## Ti2ZrN3 (Immm), (001) slab, 18.4 Å film
PET-OMAD-S (machine-learned potential) results
γ_surf: 3.21 J/m2

## beta-LuBO3, Cl_O center, 16.7% Cl
PBEsol results
cell spin magnetic moment: 1 Bohr magnetons
highest spin moment of any atom: 0.228 Bohr magnetons